DFT results

formula  case  method  remark  result
gaseous AlMe2(PH3)  name: dimethyl(phosphine)aluminium  B2GP-PLYP-D3(BJ)//ωB97X-D3(BJ)  not checked against measurements  vertical ionization energy 5.95 eV; adiabatic ionization energy 5.16 eV; vertical electron affinity 0.18 eV; adiabatic electron affinity 0.53 eV; anion vertical detachment energy 0.81 eV
gaseous tBuCHO  name: 2,2-dimethylpropanal  ωB97M-V//ωB97X-D3(BJ)  -  vertical ionization energy 9.66 eV; adiabatic ionization energy 9.35 eV